First-principles data

Q: What does PBEsol ΔSCF on r2SCAN geometries give for a Hf atom (bonded to 6 O at 2.01 to 2.23 Å; 2.1 Å from the defect's centre; 3.1 Å into the orthorhombic Hf0.5Zr0.5O2 from the electrode's outer plane that the polarization points away from) at an O vacancy (1.4 Å outside the electrode's outer plane that the polarization points away from) in a stack of W(001)/o-Hf$_{0.5}$Zr$_{0.5}$O$_{2}$/W(001) capacitor with an excess of 6.0 O/nm² (remark: atoms' shifts narrowly missed their lab check; one small model of the interface; the stack has a lower, rebuilt form; atoms move off their sites; the defect has rebonded away from its first site; the oxide's binding energies are probably too high)?
A: The difference of the Hf 4f binding energy from that of gaseous HfF4 (the solid's counted from the Fermi level, and the gas's from the vacuum level) is -8.78 eV.

Task: estimate the PBEsol ΔSCF on r2SCAN geometries result for a Hf atom (bonded to 6 O at 2.04 to 2.47 Å and 1 H at 2.05 Å; bonded to the added H; 2.9 Å into the monoclinic HfO2(001) from the electrode's outer plane) at interstitial H (1.8 Å into the monoclinic HfO2(001) from the electrode's outer plane) in a stack of (001)-oriented monoclinic HfO$_{2}$ between (001)-oriented Ti$_{3}$AlC electrodes (remark: atoms' shifts narrowly missed their lab check; one small model of the interface; the stack's own moments are left out; a final state screened by an electron from the metal, up to 1 eV under the poorly screened one; the oxide's binding energies are probably too high).
Answer: difference of the Hf 4f binding energy from that of gaseous HfF4 (the solid's counted from the Fermi level, and the gas's from the vacuum level) -8.55 eV